Simulation summary

We ran PBEsol on the band of the Si-O stretch of O bonded to Hf and Si (mixed with the Hf-O stretch of O bonded to Hf and Si; one mode per cell) at the reacting site after the step O-HfCl3* + H2S → O-HfCl2(SH)* + HCl (earlier: HfCl4 binds at O-H and loses Cl as HCl) on α-cristobalite SiO2(101) surface with 4.9 single silanol groups per nm² (1.6 nm² cell) (remark: such values missed their lab check in r2SCAN+rVV10; the product may have lower forms) and found that its harmonic vibrational wavenumber ν̃ is 1008 1/cm.
When the band of the bend of OH bonded to two Al (the 4th highest in wavenumber of 4 such; one mode per cell) at the reacting site after the step O-H* + Si(nPr)Cl3 → O-Si(nPr)Cl2* + HCl on hydroxylated α-Al2O3(0001), with 15.3 bridging OH per nm² (1.4 nm² cell) is calculated with r²SCAN+rVV10 (remark: such values missed their lab check in r2SCAN+rVV10; the product may have lower forms; less sure, as it couples to atoms that were held), the harmonic vibrational wavenumber ν̃ is 785 1/cm.